Computed values

## reactant complex of the gas-phase ligand exchange WOF4 + SiH3N(CH3)2 → WO(N(CH3)2)F3 + SiH3F, singlet
ωB97X-D3(BJ) results
W-F distance (bond that the reaction breaks): 1.87 Å
W-F Mayer bond order (bond that the reaction breaks): 0.94
Si-N distance (bond that the reaction breaks): 1.79 Å
Si-N Mayer bond order (bond that the reaction breaks): 0.90
W-N distance (bond that the reaction forms): 2.45 Å
W-N Mayer bond order (bond that the reaction forms): 0.28

## saddle point for the gas-phase W(CH3)3F3 + Al(CH3)3 → W(CH3)4F2 + Al(CH3)2F ligand-exchange reaction, singlet path, step 2 of 2
ωB97X-D3(BJ) results
W-F distance (bond that the reaction breaks): 2.39 Å
W-F Mayer bond order (bond that the reaction breaks): 0.18
Al-C distance (bond that the reaction breaks): 2.76 Å
Al-C Mayer bond order (bond that the reaction breaks): 0.13
W-C distance (bond that the reaction forms): 2.21 Å
W-C Mayer bond order (bond that the reaction forms): 0.93